Simulation summary

Compound  Space group  System  Method  Remark  Result
the gas-phase protolysis GeH4 + CH3CH(CH3)OH → GeH3OCH(CH3)2 + H2  -  -  PW6B95-D3(BJ)//ωB97X-D3(BJ)  the same calculation in ωB97M-V missed its lab check on activation energies  activation enthalpy at 298 K (from separated reactants, singlet path) 174.9 kJ/mol
β-Si3N4(0001) slab capped with 6.0 NH2/nm² and 6.0 NH/nm²  -  etch step (*N)SiF3 + FNO(g) → *N(NO) + SiF4(g) (FNO breaking the last Si-N back bond; once the site has reacted with 2 HF), computational cell spanning 1.50 nm² in the surface plane  r²SCAN+rVV10  -  zero-point correction to the activation barrier (from the adsorbed state) 0.02 eV; zero-point correction to the transition-state energy (relative to the separated reactants) 0.05 eV; zero-point correction to the adsorption energy before reaction 0.03 eV; zero-point correction to the reaction energy (from the separated reactants to the separated products) 0.05 eV
diamond (carbon)  -  Be–O defect pair (BeC–OC), charge -1, spin 1/2, about Cs symmetry, nucleus: O with 2 C at 1.45 Å and 1 Be at 1.62 Å, part of the defect, 2.07 Å from the atom with the most spin  PBEsol on HSE06 geometries  the sign means little, as η is near 1  quadrupole coupling eQVzz/h of ¹⁷O -10.4 MHz
aqueous hydrolysis of the Si-O bond of the silicon cluster model Si(SiH3)3-OH  -  +3 explicit H2O, pure H2O, associative, not the lowest path found  LC-ωPBE-D3(BJ)/SMD//B3LYP-D4  this method missed its lab check  Gibbs energy barrier at 25 °C (largest rise from the reactants or any minimum reached first) 107.3 kJ/mol
Ir(EtCp)(chd) adsorbed on Ir(111) precovered with 5.6 CO per nm²  -  1.61 nm² cell, chd: 1,3-cyclohexadiene  rev-vdW-DF2  this method missed its lab check on clean surfaces  adsorption energy (negative if bound) -1.21 eV; change in adsorption energy from the clean surface (positive if weaker) 0.08 eV
O3 adsorbed on bare NiO(100)  -  coverage 0.73 per nm², intact  r²SCAN+rVV10  the gap nearly closes, so it's sensitive to the cell and method; no Hubbard U  deformation energy of the surface 0.75 eV; deformation energy of the adsorbate 0.44 eV; interaction energy of the deformed adsorbate and surface -3.17 eV; nonlocal dispersion term of the adsorption energy -0.21 eV; zero-point energy change on adsorption 0.03 eV; highest harmonic wavenumber of the adsorbate 1006 cm-1
dimerized silicon (100)-(2×1) with one Si–H bond per dimer atom  -  reaction Si-H* + Ge(OEt)4 → Si-Ge(OEt)3* + EtOH (ligand exchange on a hydrogen-ended surface), calculated in a cell of 1.18 square nanometers  RPBE//r²SCAN+rVV10  not checked against measurements  adsorption energy before reaction (negative if bound) 0.46 eV; reaction energy (from the separated reactants to the separated products) 0.13 eV; reaction energy (from the separated reactants to the separated products, at the best site found) 0.11 eV; reaction energy (from the separated reactants to the adsorbed products, before desorption) 0.49 eV; desorption energy of the gaseous product -0.36 eV
α-cristobalite SiO2(101) at a hydroxyl coverage of 4.9 nm⁻² (one OH per silanol Si)  -  reaction O-AlMe(OiPr)* + N2O → O-Al(OMe)(OiPr)* + N2 (oxidant's insertion; following O-H* + AlMe2(OiPr) → O-AlMe(OiPr)* + CH4; the grafted Al is bonded to one O and one OH of the surface), calculated in a cell of 1.63 square nanometers  transition-state theory on HSE06-D3(BJ)//r²SCAN+rVV10  not checked against measurements  log10 of the rate constant of crossing the barrier in s⁻¹ (from the adsorbed state, 300 °C) -5.4; log10 of the rate constant of crossing the barrier in s⁻¹ (from the adsorbed state, 400 °C) -2.8
amorphous In2O3 (a-In2O3)  -  defect-free quenched configuration #6  LAK ΔSCF on r²SCAN geometries  such values missed their lab check; a learned potential made the glass  change in the mean binding-energy difference O 1s less In 3d (relative to crystalline In2O3) -0.11 eV
intermediate in the aqueous oxidation of the Si-H bond of Si-H on the dimer of a nine-atom cage cut from Si(100) and capped with H (a cluster model of silicon) by H2O2 with NH3  -  3 further explicit waters, etchant at 1 mol/L, its parts already together, multistep oxidation; at this point: adduct  ωB97M-V/SMD//B3LYP-D4  -  Si-H Wiberg bond order (bond to the leaving group) 0.89; intrinsic atomic orbital charge on the central Si 0.36 e; intrinsic atomic orbital charge on the leaving H -0.14 e; Si-O Wiberg bond order (new bond) 0.33
gaseous FCN  -  name: cyanogen fluoride  binary-encounter-Bethe (BEB) theory on G0W0 levels//ωB97X-D3(BJ)  not checked against measurements  total electron-impact ionization cross section at 200 eV 3.68 Å²; total electron-impact ionization cross section at 500 eV 2.34 Å²; total electron-impact ionization cross section at 1000 eV 1.47 Å²
elementary step *Si(CH3)3(OC(CH3)(CHC(CH3)(O))) → *Si(CH3)2(OC(CH3)(CHC(CH3)(O))) + *CH3 over Ni(111)  -  -  optB88-vdW//rev-vdW-DF2  the same calculation in rev-vdW-DF2 missed its lab check  activation barrier from the adsorbed reactant 1.18 eV; energy of the transition state relative to the gas-phase reactant -0.82 eV
pre-reaction complex of the gas-phase protolysis Rh(CH3O)2Cl + CH3OH → Rh(CH3O)3 + HCl  -  singlet state  PW6B95-D3(BJ)//ωB97X-D3(BJ)  not checked against measurements  enthalpy at 298 K relative to the separated reactants -57.0 kJ/mol
a P vacancy with added F near the interface of Al2O3 on In-terminated InP(001)  -  2.0 Å into the InP from interface 1, the upper cation-terminated (001) face of InP against Al2O3  HSE06  one site in one model; shallow levels aren't counted; includes a wider rearrangement of the stack; its depth differs with its charge  stable charge with the Fermi level at the VBM of InP 2 e; stable charge with the Fermi level at the CBM of InP 0.00 e
second transition state (TS2) in the mechanism by which HF cleaves the W–O bond of WO2(OH)-OWO2OH (a cluster representing WO3) in water  -  6 further explicit waters, etchant at 1 mol/L, a path on which the metal first binds the new group; at this point: H transfer  ωB97M-V/SMD//B3LYP-D4  -  W-O Wiberg bond order (bond to the leaving group) 0.36; intrinsic atomic orbital charge on the central W 2.11 e; intrinsic atomic orbital charge on the leaving O -0.88 e
shorted FeCAP made of (001)-oriented Pca21 Hf0.5Zr0.5O2 and (111)-oriented, tantalum-terminated TaN electrodes  -  8 cation planes thick, ordered alloy, rock-salt TaN strained to fit the film, abrupt single-domain model, polarization counted from cubic fluorite, with 1 O added for each outermost cation at its top interface, polarized toward the top interface  TASK on r²SCAN+rVV10 geometries  the same calculation in HSE06 missed its lab check; an electrode reconstructed  electron barrier (interface that the polarization points away from) 1.30 eV; electron barrier (interface that the polarization points toward) 0.83 eV; hole barrier (interface that the polarization points away from) 4.06 eV; hole barrier (interface that the polarization points toward) 4.52 eV
amorphous InGaZnO4 with a low mass density of 5.53 g cm⁻³  -  H atom (neighbours Ga at 1.56 Å (which has 3 O); nearest O at 2.53 and 2.67 Å) at an O vacancy with one H 2.7 Å away (charge -1; as H on metal; the missing O was bonded to 1 Ga and 2 Zn; the metals nearest to the vacant site are Ga at 1.4 Å, Zn at 1.8 Å, Ga at 2.9 Å, Zn at 3.4 Å and Ga at 3.7 Å)  HSE06 on r²SCAN geometries  such values missed their lab check, which had only other elements; a learned potential made the glass; metals trap two of the electrons, and in HSE06 such forms are almost never as stable as charge +1  quadrupole coupling C_Q of ²H 0.075 MHz; field-gradient asymmetry η 0.13
the third transition state in the aqueous cleavage of the Si-O bond of Si(OH)3-OB(OH)2 (a cluster model of borosilicate glass) by H3PO4 with H3O⁺  -  3 further explicit waters, etchant at 1 mol/L, its parts already together, associative path; at this point: Si-O breaks  B3LYP-D4/C-PCM  -  Si-O distance (bond to the leaving group) 2.360 Å; magnitude of the imaginary frequency 93 cm-1
a-InGaZnO (In:Ga:Zn = 4:1:1)  -  In atom (with a share of the trapped electrons; neighbours O at 2.12, 2.20, 2.28 and 2.36 Å; nearest metal In at 3.16 Å; 1.87 Å from the defect) at an O vacancy holding one H (charge -1; as H on metal; the missing O was bonded to 4 In; nearest metals In at 1.9 Å, In at 1.9 Å, In at 2.2 Å, In at 2.7 Å and In at 3.9 Å)  r²SCAN  a learned potential made the glass; it may ionize in a larger cell; metals trap two of the electrons, and in HSE06 such forms are almost never as stable as charge +1  gain of s electrons in the atom's sphere (relative to the same atom without the defect) 0.16
ordered Hf0.5Zr0.5O2  Pc, no. 7  C–C defect pair (CO–CO), polar orthorhombic phase, Hf and Zr in alternate (001) planes, charge +1, spin 1/2, on the O site with 2 Hf and 2 Zr at a mean 2.19 Å and the O site with 2 Hf and 2 Zr at a mean 2.19 Å, about C1 symmetry, nucleus: O with 2 Hf at 2.05 to 2.12 Å and 1 Zr at 2.06 Å, 2.71 Å from the atom with the most spin  HSE06  this charge is never the stable one  net p spin on the atom (in its PAW sphere) 0.016 electrons
gaseous InH2Ph  -  name: dihydrido(phenyl)indium  binary-encounter-Bethe (BEB) theory on G0W0 levels//ωB97X-D3(BJ)  not checked against measurements  electron-impact ionization rate coefficient (Maxwellian electrons, kT = 2 eV) 7.4e-16 m³/s; electron-impact ionization rate coefficient (Maxwellian electrons, kT = 3 eV) 5.3e-15 m³/s; electron-impact ionization rate coefficient (Maxwellian electrons, kT = 5 eV) 3.1e-14 m³/s; electron-impact ionization rate coefficient (Maxwellian electrons, kT = 10 eV) 1.5e-13 m³/s
SiH3SiH2 on the Co/Si-terminated (100) facet of CoSi after preadsorption of 1.9 Cp rings per nm²  -  1.56 nm² of surface per periodic cell  r²SCAN+rVV10//rev-vdW-DF2  the same calculation in rev-vdW-DF2 missed its lab check on clean surfaces; the slab's lower magnetic state isn't used  formation energy (against SiH4(g) and H2(g)) -2.80 eV
iridium adatom on rhenium (0001)  -  -  transition-state theory on r²SCAN+rVV10  this method missed its lab check on barriers  rate per path of hopping in the easiest direction (25 °C) 2.9 s⁻¹; rate per path of hopping in the easiest direction (100 °C) 740 s⁻¹; rate per path of hopping in the easiest direction (250 °C) 410000 s⁻¹; rate per path of hopping in the easiest direction (400 °C) 1.4e+07 s⁻¹
transformation of S(O)2(OH)(OOH) plus SiH2(OH)(AsH2) into H2SO4 plus SiH2(OH)(OAsH2) under aqueous conditions  -  non-ionized species at 1 mol·L⁻¹ in pure water, solvent not modeled explicitly  LC-ωPBE-D3(BJ)/SMD//B3LYP-D4  checked against only a few measurements  Gibbs energy of reaction at 25 °C -405.2 kJ/mol
reaction AlH(N(CH3)2)* → Al(N(CH3)2)* + H* on Al/Cu-terminated θ-CuAl2(101)  -  -  rev-vdW-DF2  -  Al-H distance in the transition state (breaking bond) 2.47 Å; magnitude of the transition state's imaginary frequency (rigid slab) 574 cm-1; net Bader charge on the adsorbate in the transition state -0.23 e; zero-point correction to the forward barrier -0.05 eV
(001) surface of hydroxylated monoclinic ZrO2, 7.5 bridging OH groups per nm², following adsorption of 5.6 HF per nm²  -  reaction HF(g) → HF(surface, split or whole), simulation cell with a 1.07 nm² cross-section parallel to the surface  RPBE//r²SCAN+rVV10  not checked against measurements; a lower structure may exist; a rebuilt layer, which a real surface needn't reach  mean reaction energy (from zero up to this coverage) -0.76 eV; mean reaction energy (from 3.7 per nm² up to this coverage) -0.68 eV
adsorbed V monomer on clean NiSi(010) (Miller indices referred to the Pnma cell with shortest edge b)  -  -  transition-state theory on rev-vdW-DF2 with r²SCAN+rVV10's prefactor  the same calculation in r2SCAN+rVV10 missed its lab check on barriers; the adatom is metastable, as it's lower once it enters or rearranges the surface; probably depends on the cell's size; functionals disagree on its spin; the thin slab distorts; the surface is metastable, as it has a lower form  rate per path of hopping in the second easiest direction (25 °C) 5.3e-21 s⁻¹; rate per path of hopping in the second easiest direction (100 °C) 2.5e-14 s⁻¹; rate per path of hopping in the second easiest direction (250 °C) 1e-06 s⁻¹; rate per path of hopping in the second easiest direction (400 °C) 0.017 s⁻¹
cubic silicon carbide  F-43m, no. 216  lithium interstitial at the Si-core 30-degree Shockley partial, Burgers vector 1/6⟨112⟩, line along ⟨110⟩, glide plane (111), core structure: glide set, with its core atoms paired along the line, one defect per 12.3 Å of line  r²SCAN  this method missed its lab check in Si  binding energy to the dislocation (positive if they attract, Fermi level 0.49 eV above the valence band) 0.83 eV; binding energy to the dislocation (positive if they attract, Fermi level 1.72 eV above the valence band) 0.83 eV
silicon-containing Σ = 3 (111)[1-10] symmetrical tilt (coherent twin) boundary in face-centred cubic Al  -  substitutional at Al site, 7.24 solute atoms/nm²  LAK + Landauer transport  the same calculation in r2SCAN missed its lab check on pure metals' clean boundaries; the solute hardly binds there; the solute's site lies off the boundary plane; may not be converged  specific resistance added to the clean boundary's 0.13 fΩ m²; specific resistance 0.265 fΩ m²; mean electron reflection probability 26.6 %; Landauer conductance per area 1.006 ×10¹⁵ S/m²
B diffusion along the coincidence interface of Cu(111) with bcc Ta(110)  -  14:10 interface supercell, azimuthal rotation 10.2°, misfit strain of 3.1% and -2.7% taken up by Ta  RPBE  the same calculation in r2SCAN missed its lab check; an idealized interface  migration barrier of the interstitial B (along [-101]) 1.29 eV; migration barrier of the interstitial B (along [1-21]) 1.29 eV
Si-Ge bond-breaking step in wet etching of SiGe (modeled by the SiF3-Ge(GeH3)3 cluster) by liquid water  -  microsolvated by 3 additional waters, in pure water, associative channel  ωB97M-V/SMD//B3LYP-D4  this method missed its lab check; the change with temperature is unreliable; ωB97M-V's barriers for Ge and SiGe are far above those from measured etch rates  Gibbs energy barrier at 80 °C (largest rise from the reactants or any minimum reached first) 84.8 kJ/mol; log10 of the Eyring rate per bond in s⁻¹ (80 °C, in pure water) 0.3; Gibbs energy barrier at 160 °C (largest rise from the reactants or any minimum reached first) 98.8 kJ/mol; log10 of the Eyring rate per bond in s⁻¹ (160 °C, in pure water) 1.0
(0001)-oriented α-Al2O3 with a hydroxylated surface (15.3 bridging OH sites/nm²)  -  band of the C-O stretch of CO bonded to Ru (the higher in wavenumber of 2 such; one mode per cell) at the reacting site after the step Ru(dmbd)(CO)3 → Ru(dmbd)(CO)2* + CO (dmbd = 2,3-dimethylbutadiene), cell covering 1.4 square nanometres  rev-vdW-DF2  the product may have lower forms  mean length of the stretching bonds 1.167 Å